Formula, Symmetry, System, Method, Result
tetragonal BaO2, -, -, r2SCANh, magnetic moment per atom 0.00 Bohr magnetons per atom
NaYP4O12, "Cc, No. 9", -, r2SCAN+rVV10, atomic volume 12.2 Å³/atom
Ca4ZrO6, "R-3c, No. 167", -, "r2SCAN, from the elastic constants", longitudinal elastic wave velocity of the polycrystalline aggregate 6.35 km/s; polycrystalline shear wave velocity vs 3.38 km/s; elastic Debye temperature 452 K
SrSnGeO5, C2/c, wavelength: 589, "HSE06 with independent particles, at long wavelengths", "static refractive index (HSE06, independent-particle approximation) 1.77; static-limit birefringence Δn(0) at the HSE06 independent-particle level 0.035"